compound; system; theory; hole mass (harmonic mean over directions) [m_e]; energy relative to the unstrained cell [meV/atom]; mean in-plane stress, positive in tension [GPa]
zinc blende AlAs; ε_biax = -1% in the (111) plane; MS2; 0.291; 2.655; -1.784